Computed values

ωB97X-D3(BJ) run on gas-phase ligand-exchange reaction TiH₂F₂ + BH₃ → TiH₃F + BH₂F finished: Ti-F distance (reacting bond in the first reactant) = 1.74 Å, Ti-F Mayer bond order (reacting bond in the first reactant) = 0.98, Hirshfeld charge on the Ti in the first reactant = 0.68 e, B-H distance (reacting bond in the second reactant) = 1.20 Å, B-H Mayer bond order (reacting bond in the second reactant) = 0.98, Hirshfeld charge on the B in the second reactant = 0.18 e
ωB97X-D3(BJ) run on gas-phase ligand-exchange reaction TiF₄ + SiCl(CH₃)₃ → TiClF₃ + SiF(CH₃)₃ finished: Ti-F distance (reacting bond in the first reactant) = 1.74 Å, Ti-F Mayer bond order (reacting bond in the first reactant) = 0.98, Hirshfeld charge on the Ti in the first reactant = 0.84 e, Si-Cl distance (reacting bond in the second reactant) = 2.08 Å, Si-Cl Mayer bond order (reacting bond in the second reactant) = 1.09, Hirshfeld charge on the Si in the second reactant = 0.39 e
ωB97X-D3(BJ) run on activated complex in the gas-phase protolytic reaction between Ti(OH)F₃ and H₂O that yields Ti(OH)₂F₂ and HF, singlet path finished: Ti-F distance (breaking bond) = 2.15 Å, Ti-F Mayer bond order (breaking bond) = 0.41, H-O distance (breaking bond) = 1.23 Å, H-O Mayer bond order (breaking bond) = 0.42, Ti-O distance (forming bond) = 1.96 Å, Ti-O Mayer bond order (forming bond) = 0.69
ωB97X-D3(BJ) run on intermediate local minimum on the PES of the gas-phase insertion TiF₄ + GeH₂ → Ti(GeH₂F)F₃, singlet, with both the old and the new bonds, off the path finished: Ti-F distance (bond that the reaction breaks) = 1.99 Å, Ti-F Mayer bond order (bond that the reaction breaks) = 0.44, Ti-Ge distance (bond that the reaction forms) = 2.71 Å, Ti-Ge Mayer bond order (bond that the reaction forms) = 0.45, Ge-F distance (bond that the reaction forms) = 1.97 Å, Ge-F Mayer bond order (bond that the reaction forms) = 0.45